Computed values

formula, symmetry, case, functional, result
w-BN, P63mc, "+2.4% uniaxial strain along [11-20], other dimensions held", r2SCAN, mean distance to the closest neighbouring atom 1.565 angstrom; d_min(B–first shell) 1.565 angstrom; first-shell B bond distance (max.) 1.586 angstrom
SnGeSi₆, "Pm, #6", under +2.25% shear between [100] and [001], r2SCAN, mean distance to the closest neighbouring atom 2.386 angstrom; d_min(Ge–first shell) 2.418 angstrom; first-shell Ge bond distance (max.) 2.613 angstrom
ZrTiMoPd, F-43m, on the lattice of ZrTiMoCu, r2SCAN, mean distance to the closest neighbouring atom 2.773 angstrom; avg. NN distance at the Pd site (8 neighbors) 2.773 angstrom
In3Al2P3As2, Imm2, on the lattice of In3Ga2P3As2, r2SCAN, mean distance to the closest neighbouring atom 2.481 angstrom; avg. NN distance at the Al site (4 neighbors) 2.437 angstrom
Te, P3121, +3% shear strain between [0001] and [1-100], HSE06, mean distance to the closest neighbouring atom 2.793 angstrom; d_min(Te–first shell) 2.793 angstrom; first-shell Te bond distance (max.) 2.794 angstrom
SrInFeF6, P3m1, on the lattice of BaInFeF6, HSE06, mean distance to the closest neighbouring atom 2.072 angstrom; avg. NN distance at the Sr site (12 neighbors) 2.988 angstrom
CaLaRhPt, Amm2, on the lattice of CaLaRhNi, PBEsol, mean distance to the closest neighbouring atom 2.813 angstrom; avg. NN distance at the Pt site (2 neighbors) 2.702 angstrom
SrAu₂MgSn, "I4̄m2, #119", fixed SrAu₂ZnSn cell, r2SCAN, mean distance to the closest neighbouring atom 2.855 angstrom; avg. NN distance at the Mg site (4 neighbors) 2.727 angstrom
Cu₃BiS₄, "I4̄2m, #121", fixed Cu₃SbS₄ cell, r2SCAN, mean distance to the closest neighbouring atom 2.289 angstrom; avg. NN distance at the Bi site (4 neighbors) 2.596 angstrom
Hf₃W₃Ge₂Si, "P6̄2m, #189", fixed Ti₃W₃Ge₂Si cell, r2SCAN, mean distance to the closest neighbouring atom 2.569 angstrom; avg. NN distance at the Hf site (13 neighbors) 2.897 angstrom
CdGa₄P₄Se, "R3m, #160", under +5.4% shear between [11̄00] and [112̄0], HSE06, mean distance to the closest neighbouring atom 2.380 angstrom; d_min(Ga–first shell) 2.357 angstrom; first-shell Ga bond distance (max.) 2.423 angstrom
NbAsP, "C2/m, #12", under +1.2% shear between [001] and [010], r2SCAN, mean distance to the closest neighbouring atom 2.546 angstrom; d_min(As–first shell) 2.400 angstrom; first-shell As bond distance (max.) 2.781 angstrom
ZrTiAu, "Imma, #74", fixed ZrTiIr cell, r2SCAN, mean distance to the closest neighbouring atom 2.731 angstrom; avg. NN distance at the Au site (12 neighbors) 2.881 angstrom
chalcopyrite ZnGeSb₂, -, "(001)-plane biaxial strain: +3%, cell clamped out of plane", r2SCAN, mean distance to the closest neighbouring atom 2.694 angstrom; d_min(Ge–first shell) 2.704 angstrom; first-shell Ge bond distance (max.) 2.704 angstrom
InGa₂AlAs₄, "Amm2, #38", "-3% strain along [100], no Poisson relaxation", HSE06, mean distance to the closest neighbouring atom 2.457 angstrom; d_min(Ga–first shell) 2.431 angstrom; first-shell Ga bond distance (max.) 2.494 angstrom
B₂AsSb, "R3m, #160", "(0001)-plane biaxial strain: +2.4%, cell clamped out of plane", r2SCAN, mean distance to the closest neighbouring atom 2.149 angstrom; d_min(As–first shell) 2.072 angstrom; first-shell As bond distance (max.) 2.205 angstrom